N2Se3Tb4 in C2/m by PBEsol+D3 => total width of the hyperbolic bands 310 cm-1, minimum optical vibrational frequency 74 cm-1